DFT results

At the r2SCAN meta-GGA level, kesterite-type CZTSe shows a shear elastic modulus of 27 GPa and a Young's modulus E of 71 GPa.
According to HSEsol, Cd3ZnO4 (Pmn21) has a ΔE_f of -1.17 eV per atom.
At the the study of a defect (r²SCAN+rVV10, against HSE06's band edges) level, a tin atom occupying a selenium lattice site in cinnabar-type mercury selenide (P3221) shows a ΔH_f of the defect at E_F = E_VBM + E_g/2 in its most favorable growth limit of 1.77 eV.
According to RPBE, the MnFe3Al4 (110) surface (I4/mmm) (slab: large) has a ΔE_O (RPBE) of -0.964 eV.